First-principles data

## ScTiAl4 [F-43m, no. 216]
r2SCAN results
bulk modulus: 104 GPa